First-principles data

Crystal & Space group & System & Functional & Remark & Result \\
\hline
LaScSi2O7 & C2 & on the lattice of LaLuSi2O7 & revTPSS & - & CBM effective mass 2.23 m_0 \\
hexagonal hafnium monocarbide (HfC) & No. 186 & - & PET-OMat-S (machine-learned potential) & doubtful: it relaxed to a cell whose proportions differ from the given one's by over 8% & average volume per atom 15.4 Å³/atom \\
tetragonal GeYSbS$_{4}$ & No. 119 & at p = 1 GPa & PBEsol & - & (V − V$_{0}$)/V$_{0}$ -1.423 % \\
Al3PAs2 & Imm2 & at 6 GPa & PBE & without LO-TO splitting & highest-frequency Γ mode without LO–TO splitting 450 cm⁻¹ \\